r²SCAN+D3(BJ) run on Nb4VC2N3 (space group P3m1), neutral N vacancy (site 3 of 3), 40-atom cell finished: density of states within about 0.4 eV of the Fermi level = 0.443 states/eV per atom
r²SCAN run on Ge2SiC (space group R3m), sulfur incorporated on the carbon sublattice (SC), 14.3% S-doped finished: density of states within about 0.4 eV of the Fermi level = 0.171 states/eV per atom
GGA-PBEsol run on D022 Pd3In, iridium incorporated on the indium sublattice (IrIn), 1/8 substitution finished: density of states within about 0.4 eV of the Fermi level = 0.757 states/eV per atom
mBEEF run on Hf3Si2 (space group P4/mbm), Mo substituting for Si, 1 in 12 finished: density of states within about 0.4 eV of the Fermi level = 0.659 states/eV per atom